First-principles data

At the r²SCAN ΔSCF on r²SCAN+rVV10 geometries level, a Si atom (bonded to 3 Cl and Si, and to Ge of the surface) of intact adsorbed Si2Cl6 on Ge(100)-p(2×2) (clean, buckled dimers) (adsorbate coverage of 0.78 per nm²) (remark: not checked against measurements; at best metastable, as a reacted form is lower) shows a core-level Si 2p3/2 binding-energy shift (relative to Si bonded to 3 Cl and Si in gaseous Si2Cl6) of -2.73 eV, an initial-state part of the Si 2p3/2 shift (relative to Si bonded to 3 Cl and Si in gaseous Si2Cl6) of -0.59 eV and a final-state (screening) part of the Si 2p3/2 shift (relative to Si bonded to 3 Cl and Si in gaseous Si2Cl6) of -2.14 eV.

According to r²SCAN, Sc on Cu's site in Cu2O [Pn-3m] has a distance from the Sc atom to its nearest neighbour, O (charge +2) of 2.01 Å, a displacement of the Sc atom from the lattice site (charge +2) of 1.23 Å, a distance from the Sc atom to its nearest neighbour, O (charge +1) of 2.01 Å, a displacement of the Sc atom from the lattice site (charge +1) of 1.21 Å, a distance from the Sc atom to its nearest neighbour, O (charge 0) of 2.01 Å and a displacement of the Sc atom from the lattice site (charge 0) of 1.21 Å.

At the r²SCAN ΔSCF on r²SCAN+rVV10 geometries level, an F atom (in F4Mo; bonded to Mo, and to Ta of the surface; one of 2 alike) of reacted MoF6 (split into F4Mo (on Ta) and 2 × F (on Ta)) on bare θ-TaN(0001), ending in Ta (coverage 1.12 per nm²) (remark: not checked against measurements; the surface is metastable, as it has a lower form; other products may be lower) shows a core-level F 1s binding-energy shift (relative to F bonded to Mo in gaseous MoF6, after adding the adsorbate-free surface's work function) of -3.00 eV, an initial-state part of the F 1s shift (relative to F bonded to Mo in gaseous MoF6, after adding the adsorbate-free surface's work function) of -0.38 eV and a final-state (screening) part of the F 1s shift (relative to F bonded to Mo in gaseous MoF6, after adding the adsorbate-free surface's work function) of -2.62 eV.

At the r²SCAN level, an O atom (bonded to 3 In and 1 Zn; 3.14 Å from the defect) at an O vacancy (charge 0; the missing O was bonded to 3 In; nearest metals In at 1.9 Å, In at 2.0 Å, In at 2.6 Å, Ga at 2.7 Å and Ga at 3.2 Å) in amorphous In-Ga-Zn-O (In:Ga:Zn = 2:1:3) (remark: such values missed their lab check; a learned potential made the glass) shows a quadrupole coupling C_Q of ¹⁷O of 2.13 MHz and a field-gradient asymmetry η of 0.32.

At the RPBE at r²SCAN's lattice level, a nearest-neighbor Sc<sub>Al</sub>–N<sub>i</sub> pair in AlN (aluminum nitride) (Cs-symmetric defect, net charge -3) shows a mean distance from N to 3 Al neighbours (for the defect's N, 72-site cell, one k-point) of 1.953 Å.

At the PBE0-D3(BJ)/SMD//B3LYP-D4 with 12 explicit outer waters level, the deprotonation of aqueous [Co(C<sub>6</sub>H<sub>5</sub>N<sub>3</sub>)(H<sub>2</sub>O)<sub>5</sub>]³⁺ to give [Co(C<sub>6</sub>H<sub>5</sub>N<sub>3</sub>)(OH)(H<sub>2</sub>O)<sub>4</sub>]²⁺ and H⁺ (ligand, in any protonation state: benzotriazole) (remark: the same calculation in ωB97M-V/SMD missed its lab check; the method's mean absolute error on like measurements is 2.2 log units) shows a pKa at 25 °C of 0.6.

At the PBEsol ΔSCF on r²SCAN+rVV10 geometries level, a surface W atom (bonded to O and 10 W, and to Cl of the adsorbate; 1.2 Å below the adsorbate-free surface's top heavy atom; one of 3 alike) beside reacted HfCl4 (split into Cl3Hf (on O and W) and Cl (on W)) on W(110)-(2×1)-O (θ = 1/2, 3-fold hollow sites) (adsorbate coverage of 0.88 per nm²) (remark: its lab check passed, but had no case like this; other products may be lower) shows a core-level W 4f7/2 binding energy (from the Fermi level, calibrated to one measured line) of 31.58 eV and a core-level W 4f7/2 binding-energy shift (relative to the substrate's own line) of 0.19 eV.

According to ωB97M-V/SMD//B3LYP-D4, the hydrolysis of the Si–F bond of Si(OH)<sub>3</sub>-F in water (pure water, 6 explicit water molecules added, via the associative pathway) (remark: this method missed its lab check) has a Gibbs energy of the reactant complex relative to the separated reactants (25 °C) of 4.5 kJ/mol, a Gibbs energy of the first transition state relative to the separated reactants (Si-O forms, 25 °C) of 34.3 kJ/mol, a Gibbs energy of the first intermediate relative to the separated reactants (adduct, 25 °C) of 30.4 kJ/mol, a Gibbs energy of the second intermediate relative to the separated reactants (adduct, 25 °C) of 47.3 kJ/mol, a Gibbs energy of the third transition state relative to the separated reactants (Si-F breaks, 25 °C) of 67.9 kJ/mol and a Gibbs energy of the product complex relative to the separated reactants (25 °C) of 27.0 kJ/mol.

According to LAK ΔSCF on r²SCAN geometries, Ga-Zn-O in the amorphous phase (Ga:Zn at. ratio 2:1) (undefected host, quenched structure no. 6) (remark: such values missed their lab check; a learned potential made the glass) has a change in the mean binding-energy difference O 1s less Ga 2p (relative to crystalline β-Ga2O3) of -0.10 eV and a change in the mean binding-energy difference O 1s less Zn 2p (relative to crystalline ZnO) of 0.05 eV.

At the PBEsol ΔSCF on HSE06 geometries level, a Ga atom (bonded to 1 H at 1.54 Å and 3 O at 1.81 to 1.87 Å; bonded to the added H; 2.8 Å into the amorphous SiO2 from the interface at the N face (000-1) of GaN) at interstitial H (charge -1; 4.0 Å into the amorphous SiO2 from the interface at the N face (000-1) of GaN) in a stack of SiO<sub>2</sub>/GaN structure with polar interfaces (remark: atoms' shifts narrowly missed their lab check; one small model of the interface; atoms move off their sites) shows an initial-state part of the Ga 2p shift (relative to the same atom without the defect) of -1.08 eV and a final-state (screening) part of the Ga 2p shift (relative to the same atom without the defect) of 0.14 eV.

At the HSE level, Ni<sub>C</sub> in C (carbon) [Fd-3m] (charge 0, spin 1, about C3v symmetry, nucleus: C with 4 C at 1.54 to 1.56 Å, 2.94 Å from the atom with the most spin, mean of 3 alike) shows a principal ¹³C hyperfine value (smallest in size) of 3.04 MHz, a principal ¹³C hyperfine value (middle in size) of 4.32 MHz, a principal ¹³C hyperfine value (largest in size) of 4.76 MHz and a core-polarization part of the isotropic ¹³C hyperfine coupling of -0.73 MHz.

According to RPBE//rev-vdW-DF2, the reaction Co(CH<sub>2</sub>CHCH<sub>2</sub>)(CO)<sub>3</sub>* + H* → Co(CO)<sub>3</sub>* + CH<sub>3</sub>CHCH<sub>2</sub>* on Si-terminated CoSi<sub>2</sub>(111) precovered with 8.1 H per nm² (cell cross-section 1.49 nm^2) (remark: the layer has a lower arrangement that the search missed; the barrier may be far too high, as the path may not begin at the reactant's lowest pose; the clean surface's value is doubtful; only an estimate, as no saddle converged; it binds differently on the clean surface; the clean surface's cell may differ in width) has an energy of the transition state less that on the clean surface, both relative to the gas of 0.72 eV.

At the HSE06 on r²SCAN geometries level, an O atom (bonded to 2 In and 1 Zn; 3.52 Å from the defect) at an O vacancy with one H 3.5 Å away (charge -1; as H on metal; the missing O was bonded to 3 In and 1 Zn; the metals nearest to the vacant site are Zn at 1.5 Å, Zn at 1.7 Å, Zn at 1.8 Å, Zn at 2.4 Å and Zn at 3.2 Å) in a-InGaZnO<sub>4</sub> (remark: such values missed their lab check; a learned potential made the glass; metals trap two of the electrons, and in HSE06 such forms are almost never as stable as charge +1; includes a lasting rearrangement of the glass) shows a quadrupole coupling C_Q of ¹⁷O of 4.94 MHz.

At the HSE level, K<sub>Zr</sub> in ordered PbZr<sub>0.5</sub>Ti<sub>0.5</sub>O<sub>3</sub> [R3m] (remark: this charge state isn't settled) shows a distance from the K atom to its nearest neighbour, O (charge +1) of 2.39 Å, a displacement of the K atom from the lattice site (charge +1) of 0.68 Å, a distance from the K atom to its nearest neighbour, O (charge -1) of 2.48 Å, a displacement of the K atom from the lattice site (charge -1) of 0.91 Å, a distance from the K atom to its nearest neighbour, O (charge -3) of 2.30 Å and a displacement of the K atom from the lattice site (charge -3) of 0.21 Å.

At the HSE06//r²SCAN+rVV10 level, the removal of one surface atom as SrF2(g) on rearranged form of hydroxylated tetragonal SrTiO3(001), SrO-ended, with OH that bridge two Sr and lattice OH, after adsorbing 5.0 HF per nm² (1.21 nm² cell) (remark: not checked against measurements; a rebuilt layer, which a real surface needn't reach; an upper bound) shows a removal energy (at the easiest site found, with any ligands taken from the surface) of 3.61 eV.

At the RPBE//rev-vdW-DF2 level, SiHI2 adsorbed on Si-terminated C54-TiSi2(111) precovered with 10.3 CH3 per nm² (1.36 nm² cell) (remark: the same calculation in rev-vdW-DF2 missed its lab check on clean surfaces; the surface itself rearranges; includes a transfer of charge that depends on the cell, and is probably overstated; the layer has a lower arrangement that the search missed; may include a further rebuilding of the surface) shows a formation energy (against HI(g), SiH4(g) and H2(g)) of 0.09 eV.

According to rev-vdW-DF2, CH3CHOH adsorbed on Ru(0001) precovered with 1.3 hfac per nm² (1.59 nm² cell, hfac: hexafluoroacetylacetonate) has a net Bader charge on the adsorbate of -0.12 e, a work function change on adsorption of -0.29 eV and a highest harmonic wavenumber of the adsorbate of 3253 cm-1.

According to r²SCAN-D4/SMD//B3LYP-D4 with 12 explicit outer waters, the aqueous equilibrium [Ba(C6H6O7)(H2O)8] ⇌ [Ba(C6H5O7)(H2O)5]⁻ + 3 H2O + H⁺ (ligand, in any protonation state: citrate) (remark: the same calculation in ωB97M-V/SMD missed its lab check; the method's mean absolute error on like measurements is 2.6 log units) has a pKa at 25 °C of 3.1.

According to HSE, Sr on In's site in In3AlAs4 [P-43m] (an ordered alloy, with the pure elements as reservoirs) (remark: a lower state may be missing; not checked against measurements) has a formation energy with Fermi level in mid gap of 0.46 eV, a most stable charge with Fermi level in mid gap of -1 e, a formation energy with Fermi level at valence band top (charge +1) of 0.54 eV, a formation energy with Fermi level at valence band top (charge 0) of 0.72 eV and a formation energy with Fermi level at valence band top (charge -1) of 0.98 eV.

According to GGA-PBEsol, a single Ni adatom at an A step (with a square microfacet) of Cu(111) has an energy at the step's foot relative to the terrace of -0.911 eV.

According to PBEsol on rescaled r²SCAN geometries, interstitial N in Re [P63/mmc] (most stable site, N next to 6 Re, N taken from N2 gas) (remark: the same calculation in r2SCAN missed its lab check on heats of solution) has a solution energy (without zero-point energy) of -0.01 eV and a solution energy (with zero-point energy from r2SCAN) of 0.02 eV.

According to LAK ΔSCF on r²SCAN geometries, an added F atom (bonded to 2 Zr at 2.05 to 2.13 Å with an angle of 133°; 2.4 Å into the orthorhombic Hf0.5Zr0.5O2 from the electrode's outer plane that the polarization points towards) at F on O's site (2.4 Å into the orthorhombic Hf0.5Zr0.5O2 from the electrode's outer plane that the polarization points towards) in a stack of W(001)/orthorhombic Hf<sub>0.5</sub>Zr<sub>0.5</sub>O<sub>2</sub>/W(001) stack with 6.0 extra O atoms per nm² (remark: atoms' shifts narrowly missed their lab check; one small model of the interface; the stack has a lower, rebuilt form; the oxide's binding energies are probably too high) has a core-level F 1s binding energy (from the Fermi level, calibrated to one measured line) of 685.72 eV.

At the r²SCAN ΔSCF on r²SCAN+rVV10 geometries level, a Cl atom (in Cl3Ti; bonded to Ti; one of 2 alike) of the adsorbed product of the step O-H* + TiCl4 → O-TiCl3* + HCl on hydroxylated SnO<sub>2</sub>(110) surface of rutile carrying 4.7 terminal plus 4.7 bridging OH per nm² (adsorbate coverage of 0.78 per nm²) (remark: not checked against measurements; the product may have lower forms) shows a core-level Cl 2p3/2 binding-energy shift (relative to Cl bonded to Ti in gaseous TiCl4) of -2.79 eV, an initial-state part of the Cl 2p3/2 shift (relative to Cl bonded to Ti in gaseous TiCl4) of -1.85 eV and a final-state (screening) part of the Cl 2p3/2 shift (relative to Cl bonded to Ti in gaseous TiCl4) of -0.94 eV.

At the r²SCAN with semicore states level, a Zn atom (bonded to 4 O at 1.89 to 2.30 Å) in amorphous In-Ga-Zn oxide (In:Ga:Zn = 2:3:1) (defect-free, quenched sample 5) (remark: such values missed their lab check; a learned potential made the glass) shows a quadrupole coupling C_Q of ⁶⁷Zn of 32.8 MHz.